Computed values

| Crystal | Symmetry | Case | Theory | Remark | Surface energy [J/m²] |
|---|---|---|---|---|---|
| HgMoO4 (2 1 3) surface | I41/a, no. 88 | - | r2SCAN meta-GGA | - | 0.41 |
| Mg2SnSiN4 (1 1 0) surface | I-42m, no. 121 | - | r2SCAN meta-GGA | may be polar | 2.30 |
| half-Heusler ScNiSb (1 1 0) surface | F-43m, no. 216 | NM calculation | r2SCAN meta-GGA | - | 1.52 |
| La2Ni4AlSi3 (1 0 3) surface | P-4m2, no. 115 | NM calculation | r2SCAN meta-GGA | - | 1.37 |
| Ni2RhP (1 3 1) surface | Cmcm, no. 63 | NM calculation | r2SCAN meta-GGA | - | 1.96 |
| LiSrSb (2 1 0) surface | Pnma, no. 62 | - | r2SCAN meta-GGA | - | 0.63 |
| Ti4Tc3Pt (1 1 2) surface | Pmmm, no. 47 | - | r2SCAN meta-GGA | - | 2.65 |
| Sr3MnTiO7 | I4mm | (100) surface | r2SCAN meta-GGA | - | 1.20 |